The reaction SiC4H10* + SiC4H9* + H* → Si2C4H11* + C4H9* at a full inhibitor layer of butylsilane (bound by SiH3(nBu) → SiC4H10* + H2; 6.3 per nm²) on clean Ru(0001) (1.57 nm² cell) was studied in transition-state theory on optB88-vdW//r2SCAN+rVV10 (remark: r2SCAN+rVV10 missed its lab check on layers' densities and losses; the product can fall back, so it assumes a further step that takes 1 s; the products may lie far above their lowest places; with estimated vibrations), where its common logarithm of the net per-site reaction rate in s⁻¹ at 150 °C, competition from other reactions ignored equals -22.5, its common logarithm of the net per-site reaction rate in s⁻¹ at 250 °C, competition from other reactions ignored equals -18.2, its common logarithm of the net per-site reaction rate in s⁻¹ at 350 °C, competition from other reactions ignored equals -15.3 and its common logarithm of the net per-site reaction rate in s⁻¹ at 450 °C, competition from other reactions ignored equals -13.2.
Within transition-state theory on r2SCAN+rVV10, the reaction O-H* + Ru(PhEt)(Et-chd) → O-Ru(PhEt)(Et-chd·H)* (Ru(PhEt)(Et-chd) = (1-ethyl-1,4-cyclohexadiene)(ethylbenzene)ruthenium) on amorphous MoO3 with 4.1 OH per nm² (a model of molybdenum's native oxide) (1.46 nm² cell, gas at 10 Pa) (remark: this method missed its lab check on sticking probabilities; a lower path may exist; an upper limit; from a constrained structure, not a true saddle; one patch of a glass that a learned potential made; the product can fall back, so it assumes a further step that takes 1 s; with estimated vibrations) is found to have a common logarithm of the net per-site reaction rate in s⁻¹ at 150 °C, competition from other reactions ignored of -11.6, a common logarithm of the net per-site reaction rate in s⁻¹ at 250 °C, competition from other reactions ignored of -7.0, a common logarithm of the net per-site reaction rate in s⁻¹ at 350 °C, competition from other reactions ignored of -4.9 and a common logarithm of the net per-site reaction rate in s⁻¹ at 450 °C, competition from other reactions ignored of -4.5.
Within transition-state theory on r2SCAN+rVV10, the reaction HfCl4 → HfCl3* + Cl* at a full inhibitor layer of 3-hexyne (bound by hexyne → C6H10*; 0.6 per nm²) on disordered RuO$_{2}$ layer on Ru(0001), with 3.8 OH per nm² (a model of ruthenium's native oxide) (1.57 nm² cell, gas at 10 Pa) (remark: not checked against measurements; one patch of a glass that a learned potential made; the product can fall back, so it assumes a further step that takes 1 s; with estimated vibrations) is found to have a common logarithm of the net per-site reaction rate in s⁻¹ at 150 °C, competition from other reactions ignored of -6.5, a common logarithm of the net per-site reaction rate in s⁻¹ at 250 °C, competition from other reactions ignored of -5.3 and a common logarithm of the net per-site reaction rate in s⁻¹ at 350 °C, competition from other reactions ignored of -4.4.
The reaction [C2H5O]* + Hf(NMe2)4 → NMe2* + [C2H5O]Hf(NMe2)3 (Hf(NMe2)4 = tetrakis(dimethylamido)hafnium) at a full inhibitor layer of ethanol (bound by EtOH + OH* → C2H5O* + H2O; 5.7 per nm²), less one molecule per cell, on OH-covered wurtzite CoO(0001) (5.7 bridging OH/nm²) as a model for the native oxide on Co (1.40 nm² cell, gas at 10 Pa) was studied in transition-state theory on rev-vdW-DF2//r2SCAN+rVV10 (remark: not checked against measurements; from a constrained structure, not a true saddle; in the adsorbed product the ligand only bridges to the surface; other bonds change too; this method nearly closes the oxide's gap; with estimated vibrations), where its common logarithm of the net per-site reaction rate in s⁻¹ at 150 °C, competition from other reactions ignored equals -15.2, its common logarithm of the net per-site reaction rate in s⁻¹ at 250 °C, competition from other reactions ignored equals -13.3 and its common logarithm of the net per-site reaction rate in s⁻¹ at 350 °C, competition from other reactions ignored equals -12.0.
Within transition-state theory on HSE06-D3(BJ)//r2SCAN+rVV10, the reaction [C7H5O2]* + Ru(tmm)(CO)3 → [C7H5O2]Ru(tmm)(CO)2* + CO (Ru(tmm)(CO)3 = tricarbonyl(trimethylenemethane)ruthenium) at a full inhibitor layer of benzoic acid (bound by PhCOOH + OH* → C7H5O2* + H2O; 3.4 per nm²) on amorphous SiO$_{2}$ with 4.1 OH/nm² (1.45 nm² cell, gas at 10 Pa) (remark: not checked against measurements; one patch of a glass that a learned potential made; the slab has a lower form; with estimated vibrations) is found to have a common logarithm of the net per-site reaction rate in s⁻¹ at 150 °C, competition from other reactions ignored of -18.9, a common logarithm of the net per-site reaction rate in s⁻¹ at 250 °C, competition from other reactions ignored of -15.6 and a common logarithm of the net per-site reaction rate in s⁻¹ at 350 °C, competition from other reactions ignored of -13.4.
The reaction O-H* + HfCl4 → O-HfCl3* + HCl at a full inhibitor layer of pinacolborane (bound by HBpin + H* → BC6H12O2* + H2; 3.3 per nm²), less one molecule per cell, on amorphous HfO2 with 6.7 OH per nm² (1.19 nm² cell, gas at 10 Pa) was studied in transition-state theory on rev-vdW-DF2//r2SCAN+rVV10 (remark: not checked against measurements; from a constrained structure, not a true saddle; one patch of a glass that a learned potential made; the rate leaves out the wait in a deeper state, so may be far too fast; the top may be a constrained point on the way into the layer; with estimated vibrations), where its common logarithm of the net per-site reaction rate in s⁻¹ at 150 °C, competition from other reactions ignored equals 2.2, its common logarithm of the net per-site reaction rate in s⁻¹ at 250 °C, competition from other reactions ignored equals 1.7 and its common logarithm of the net per-site reaction rate in s⁻¹ at 350 °C, competition from other reactions ignored equals 1.5.
The reaction N-H* + Al(iBu)3 → N-Al(iBu)2* + isobutane (Al(iBu)3 = triisobutylaluminium) on a-Si$_{3}$N$_{4}$ with 4.3 NH$_{2}$/nm² and 4.3 NH/nm² (2.33 nm² cell, gas at 10 Pa) was studied in transition-state theory on optB88-vdW//r2SCAN+rVV10 (remark: r2SCAN+rVV10 missed its lab check on sticking probabilities; a lower path may exist; its edge-sharing tetrahedra may be unusually reactive; one patch of a glass that a learned potential made; the slab has a lower form), where its common logarithm of the net per-site reaction rate in s⁻¹ at 150 °C, competition from other reactions ignored equals -2.9, its common logarithm of the net per-site reaction rate in s⁻¹ at 250 °C, competition from other reactions ignored equals -0.3, its common logarithm of the net per-site reaction rate in s⁻¹ at 350 °C, competition from other reactions ignored equals 1.4 and its common logarithm of the net per-site reaction rate in s⁻¹ at 450 °C, competition from other reactions ignored equals 1.0.
Within transition-state theory on rev-vdW-DF2//r2SCAN+rVV10, the reaction MoOCl4 → MoCl4* + O* on bare Rh(111) (0.99 nm² cell, gas at 10 Pa) (remark: this method missed its lab check on sticking probabilities; a lower path may exist; a lower, reacted state exists; its electronic state is in doubt; r2SCAN+rVV10's magnetism here may be an artefact; the product can fall back, so it assumes a further step that takes 1 s; with estimated vibrations) is found to have a common logarithm of the net per-site reaction rate in s⁻¹ at 150 °C, competition from other reactions ignored of -5.0, a common logarithm of the net per-site reaction rate in s⁻¹ at 250 °C, competition from other reactions ignored of -4.0, a common logarithm of the net per-site reaction rate in s⁻¹ at 350 °C, competition from other reactions ignored of -3.4 and a common logarithm of the net per-site reaction rate in s⁻¹ at 450 °C, competition from other reactions ignored of -3.0.